Computed values

We ran DFT (PBE) on InAl3P2As2 [Pmm2, no. 25] (+1.6% uniaxial strain along [100], other dimensions held) and found that its directional harmonic mean hole mass ⟨1/m_h*⟩⁻¹ is 0.236 m0, its E(ε) − E(0) is 2.331 meV per atom and its uniaxial stress σ (positive in tension) is 1.989 GPa.
When Ba2HfZrO6 [Fm-3m] is calculated with RPBE, the directional harmonic mean hole mass ⟨1/m_h*⟩⁻¹ is 1.216 m0.